Simulation summary

TiGeSb, (100) film, about 7 Å thick, with Sn for the outermost Sb / DFT (PBE) / density of states N(E) averaged over approximately EF ± 0.2 eV 0.883 states/eV per atom
In2PSb [P3m1], (11-20) surface, 4.4 Å film / r2SCAN+rVV10 / electron affinity χ 3.64 eV